With LDA, we obtain for a neutral vacancy on the Sr sublattice (V<sub>Sr</sub>) in SrPb<sub>2</sub>SnTe<sub>4</sub> [P4/mmm] (supercell size: 32 atoms) a computed width of the largest electronic gap close to E<sub>F</sub> of 0.572 eV and a computed E<sub>LUMO</sub> − E<sub>HOMO</sub> of 0.000 eV.

Calculations on a neutral vacancy on the Ti sublattice (V<sub>Ti</sub>) in TiCrAl<sub>6</sub> [P4/mmm] (32 atoms per supercell, pure elements as reference) with SCAN (remark: doubtful: it includes the strain energy of another functional's geometry) yield an energy of formation of 2.63 eV.